N2H4 on the TiN(111) surface passivated by a complete layer of NH where the next N layer would be, intact molecule, surface coverage 1.08 nm^-2 | r2SCAN+rVV10 (remark: not checked against measurements; an idealized termination) | binding energy to the surface (negative if bound): -0.38 eV